| Crystal | Space group | Theory | Result |
|---|---|---|---|
| BaZn₄Ge₃ | P4/mmm, No. 123 | DFT (r2SCAN) | Ba 5d projected DOS at the Fermi level (states/eV per Ba atom) 0.16; Zn 3d projected DOS at the Fermi level (states/eV per Zn atom) 0.011; Ge 4s projected DOS at the Fermi level (states/eV per Ge atom) 0.017; Ge 4p projected DOS at the Fermi level (states/eV per Ge atom) 0.36 |
| MnU₂N₃ | Immm, No. 71 | DFT (r2SCAN) | Mn 3d projected DOS at the Fermi level (states/eV per Mn atom) 0.35; U 6d projected DOS at the Fermi level (states/eV per U atom) 0.17; U 5f projected DOS at the Fermi level (states/eV per U atom) 1.16; N 2p projected DOS at the Fermi level (states/eV per N atom) 0.046 |
| Y₂Pt₄ZnSi₃ | P4̄m2, No. 115 | DFT (r2SCAN) | Y 4d projected DOS at the Fermi level (states/eV per Y atom) 0.65; Pt 5d projected DOS at the Fermi level (states/eV per Pt atom) 0.34; Zn 3d projected DOS at the Fermi level (states/eV per Zn atom) 0.014; Si 3p projected DOS at the Fermi level (states/eV per Si atom) 0.33 |
| Ti2Ga2Al | Cmc21 | DFT (r2SCAN) | Ti 3d projected DOS at the Fermi level (states/eV per Ti atom) 1.07; Ga 4s projected DOS at the Fermi level (states/eV per Ga atom) 0.021; Ga 4p projected DOS at the Fermi level (states/eV per Ga atom) 0.15; Al 3p projected DOS at the Fermi level (states/eV per Al atom) 0.14 |
| HfGeAs | P4/nmm, No. 129 | DFT (r2SCAN) | Hf 5d projected DOS at the Fermi level (states/eV per Hf atom) 0.36; Ge 4s projected DOS at the Fermi level (states/eV per Ge atom) 0.029; Ge 4p projected DOS at the Fermi level (states/eV per Ge atom) 0.20; As 4s projected DOS at the Fermi level (states/eV per As atom) 0.015; As 4p projected DOS at the Fermi level (states/eV per As atom) 0.30 |
| La₃Ni₂Zn₂ | C2/m, No. 12 | DFT (r2SCAN) | La 5d projected DOS at the Fermi level (states/eV per La atom) 1.26; La 4f projected DOS at the Fermi level (states/eV per La atom) 0.12; Ni 3d projected DOS at the Fermi level (states/eV per Ni atom) 0.47; Zn 3d projected DOS at the Fermi level (states/eV per Zn atom) 0.012 |
| Sc₄Rh₅Al | P4/mmm, No. 123 | DFT (r2SCAN) | Sc 3d projected DOS at the Fermi level (states/eV per Sc atom) 0.16; Rh 4d projected DOS at the Fermi level (states/eV per Rh atom) 0.22; Al 3p projected DOS at the Fermi level (states/eV per Al atom) 0.22 |
| Ba₂NiCuAs₂ | P6̄m2, No. 187 | DFT (r2SCAN) | Ba 5d projected DOS at the Fermi level (states/eV per Ba atom) 0.16; Ni 3d projected DOS at the Fermi level (states/eV per Ni atom) 1.15; Cu 3d projected DOS at the Fermi level (states/eV per Cu atom) 0.13; As 4s projected DOS at the Fermi level (states/eV per As atom) 0.010; As 4p projected DOS at the Fermi level (states/eV per As atom) 0.39 |
| CaMnRh | P4/nmm, No. 129 | DFT (r2SCAN) | Ca 3d projected DOS at the Fermi level (states/eV per Ca atom) 0.26; Mn 3d projected DOS at the Fermi level (states/eV per Mn atom) 0.17; Rh 4d projected DOS at the Fermi level (states/eV per Rh atom) 0.22 |
| MoP₂ | Cmc2₁, No. 36 | DFT (r2SCAN) | Mo 4d projected DOS at the Fermi level (states/eV per Mo atom) 0.37; P 3p projected DOS at the Fermi level (states/eV per P atom) 0.050 |
| NdAg₂Ge₂ | I4/mmm, No. 139 | DFT (r2SCAN) | Nd 5d projected DOS at the Fermi level (states/eV per Nd atom) 0.40; Ag 4d projected DOS at the Fermi level (states/eV per Ag atom) 0.044; Ge 4s projected DOS at the Fermi level (states/eV per Ge atom) 0.020; Ge 4p projected DOS at the Fermi level (states/eV per Ge atom) 0.21 |
| Ho₂InGe₂ | P4/mbm, No. 127 | DFT (r2SCAN) | Ho 5d projected DOS at the Fermi level (states/eV per Ho atom) 0.52; In 5s projected DOS at the Fermi level (states/eV per In atom) 0.25; In 5p projected DOS at the Fermi level (states/eV per In atom) 0.22; Ge 4s projected DOS at the Fermi level (states/eV per Ge atom) 0.069; Ge 4p projected DOS at the Fermi level (states/eV per Ge atom) 0.21 |
| Bi₃As | Pmm2, No. 25 | r2SCAN+rVV10 | Bi 6s projected DOS at the Fermi level (states/eV per Bi atom) 0.011; Bi 6p projected DOS at the Fermi level (states/eV per Bi atom) 0.074; As 4s projected DOS at the Fermi level (states/eV per As atom) 0.007; As 4p projected DOS at the Fermi level (states/eV per As atom) 0.050 |
| CuAu₁₄Si | Amm2, No. 38 | DFT (r2SCAN) | Cu 3d projected DOS at the Fermi level (states/eV per Cu atom) 0.086; Au 5d projected DOS at the Fermi level (states/eV per Au atom) 0.093; Si 3p projected DOS at the Fermi level (states/eV per Si atom) 0.49 |
| Ca₆ZnIn | I4/mmm, No. 139 | DFT (r2SCAN) | Ca 3d projected DOS at the Fermi level (states/eV per Ca atom) 0.50; Zn 3d projected DOS at the Fermi level (states/eV per Zn atom) 0.006; In 5s projected DOS at the Fermi level (states/eV per In atom) 0.032; In 5p projected DOS at the Fermi level (states/eV per In atom) 0.59 |
| Mg₄ZrPt₅ | P4/mmm, No. 123 | DFT (r2SCAN) | Zr 4d projected DOS at the Fermi level (states/eV per Zr atom) 1.13; Pt 5d projected DOS at the Fermi level (states/eV per Pt atom) 0.18 |
| Zr₆NbAu | I4/mmm, No. 139 | DFT (r2SCAN) | Zr 4d projected DOS at the Fermi level (states/eV per Zr atom) 0.92; Nb 4d projected DOS at the Fermi level (states/eV per Nb atom) 1.62; Au 5d projected DOS at the Fermi level (states/eV per Au atom) 0.14 |
| MnCu6Au12 | R-3 | DFT (r2SCAN) | Mn 3d projected DOS at the Fermi level (states/eV per Mn atom) 0.28; Cu 3d projected DOS at the Fermi level (states/eV per Cu atom) 0.096; Au 5d projected DOS at the Fermi level (states/eV per Au atom) 0.071 |
| VRh₂Zn | P4/mmm, No. 123 | DFT (r2SCAN) | V 3d projected DOS at the Fermi level (states/eV per V atom) 1.05; Rh 4d projected DOS at the Fermi level (states/eV per Rh atom) 0.43; Zn 3d projected DOS at the Fermi level (states/eV per Zn atom) 0.010 |
| Y₅Ni₂ | C2/c, No. 15 | DFT (r2SCAN) | Y 4d projected DOS at the Fermi level (states/eV per Y atom) 1.14; Ni 3d projected DOS at the Fermi level (states/eV per Ni atom) 0.35 |
| Y2NbNi9 | P4/mmm | DFT (r2SCAN) | Y 4d projected DOS at the Fermi level (states/eV per Y atom) 0.088; Nb 4d projected DOS at the Fermi level (states/eV per Nb atom) 0.19; Ni 3d projected DOS at the Fermi level (states/eV per Ni atom) 0.20 |
| Mn₅Sb | Cmmm, No. 65 | DFT (r2SCAN) | Mn 3d projected DOS at the Fermi level (states/eV per Mn atom) 0.57; Sb 5s projected DOS at the Fermi level (states/eV per Sb atom) 0.019; Sb 5p projected DOS at the Fermi level (states/eV per Sb atom) 0.20 |
| Y₄RuGa₁₂ | Im3̄m, No. 229 | DFT (r2SCAN) | Y 4d projected DOS at the Fermi level (states/eV per Y atom) 0.49; Ru 4d projected DOS at the Fermi level (states/eV per Ru atom) 1.28; Ga 4s projected DOS at the Fermi level (states/eV per Ga atom) 0.053; Ga 4p projected DOS at the Fermi level (states/eV per Ga atom) 0.27 |
| Fe₁₅Si | Pm3̄m, No. 221 | DFT (r2SCAN) | Fe 3d projected DOS at the Fermi level (states/eV per Fe atom) 0.45; Si 3p projected DOS at the Fermi level (states/eV per Si atom) 0.22 |
| Ti₁₂NiAl₃ | P4/mmm, No. 123 | DFT (r2SCAN) | Ti 3d projected DOS at the Fermi level (states/eV per Ti atom) 1.13; Ni 3d projected DOS at the Fermi level (states/eV per Ni atom) 0.60; Al 3p projected DOS at the Fermi level (states/eV per Al atom) 0.14 |
| Rh4SnSb | Cmcm | DFT (r2SCAN) | Rh 4d projected DOS at the Fermi level (states/eV per Rh atom) 0.94; Sn 5s projected DOS at the Fermi level (states/eV per Sn atom) 0.039; Sn 5p projected DOS at the Fermi level (states/eV per Sn atom) 0.12; Sb 5s projected DOS at the Fermi level (states/eV per Sb atom) 0.040; Sb 5p projected DOS at the Fermi level (states/eV per Sb atom) 0.14 |
| YNi2Ga3 | P6/mmm | DFT (r2SCAN) | Y 4d projected DOS at the Fermi level (states/eV per Y atom) 0.65; Ni 3d projected DOS at the Fermi level (states/eV per Ni atom) 0.68; Ga 4s projected DOS at the Fermi level (states/eV per Ga atom) 0.023; Ga 4p projected DOS at the Fermi level (states/eV per Ga atom) 0.38 |
| Na₂Sc₂Bi₂O | I4/mmm, No. 139 | DFT (r2SCAN) | Sc 3d projected DOS at the Fermi level (states/eV per Sc atom) 0.063; Bi 6s projected DOS at the Fermi level (states/eV per Bi atom) 0.001; Bi 6p projected DOS at the Fermi level (states/eV per Bi atom) 0.10; O 2p projected DOS at the Fermi level (states/eV per O atom) 0.010 |
| CaAg₅Al₇ | Imm2, No. 44 | DFT (r2SCAN) | Ca 3d projected DOS at the Fermi level (states/eV per Ca atom) 0.35; Ag 4d projected DOS at the Fermi level (states/eV per Ag atom) 0.047; Al 3p projected DOS at the Fermi level (states/eV per Al atom) 0.24 |
| Pt₂O₂F₃ | C2/c, No. 15 | DFT (r2SCAN) | Pt 5d projected DOS at the Fermi level (states/eV per Pt atom) 0.44; O 2p projected DOS at the Fermi level (states/eV per O atom) 0.087; F 2p projected DOS at the Fermi level (states/eV per F atom) 0.071 |
| CoZn₁₃ | C2/m, No. 12 | DFT (r2SCAN) | Co 3d projected DOS at the Fermi level (states/eV per Co atom) 0.52; Zn 3d projected DOS at the Fermi level (states/eV per Zn atom) 0.004 |
| Sr₂AuSn₃ | Fmmm, No. 69 | DFT (r2SCAN) | Sr 4d projected DOS at the Fermi level (states/eV per Sr atom) 0.27; Au 5d projected DOS at the Fermi level (states/eV per Au atom) 0.046; Sn 5s projected DOS at the Fermi level (states/eV per Sn atom) 0.017; Sn 5p projected DOS at the Fermi level (states/eV per Sn atom) 0.22 |